Calculated properties

Calculations on β-silicon nitride (atom: N with 3 Si at 1.73 Å) with r2SCAN ΔSCF (remark: such values missed their lab check) yield a N 1s core-level shift with respect to the site-averaged pristine bulk value of -0.30 eV.
With r2SCAN+rVV10//rev-vdW-DF2, we obtain for the CH2CCH* → CH2C* + CH* step on the Ni/Si-terminated NiSi(010) slab (bulk axes ordered b < a < c) (remark: the same calculation in rev-vdW-DF2 missed its lab check) an activation energy from the adsorbed reactant of 1.89 eV.